| Compound | Case | Theory | Remark | Result |
|---|---|---|---|---|
| atomic H adsorbed on Si-terminated C54-TiSi2(111) precovered with 10.3 Cl per nm² | slab cell with a surface area of 1.36 nm² | RPBE//rev-vdW-DF2 | the same calculation in rev-vdW-DF2 missed its lab check on clean surfaces; the surface itself rearranges; the layer rearranges into a lower form than its reference; an adsorbed state may be short-lived; the layer has a lower arrangement that the search missed; may include a further rebuilding of the surface | formation energy (against H2(g)) -0.10 eV; change in adsorption energy from the clean surface (positive if weaker) 0.02 eV |
| SiHCl₂ on Ni/Si-terminated NiSi(111) with preadsorbed acac (1.9 nm⁻²) | 1.54 nm² cell, acac: acetylacetonate | rev-vdW-DF2 | this method missed its lab check on clean surfaces | formation energy (against HCl(g), SiH4(g) and H2(g)) -2.53 eV |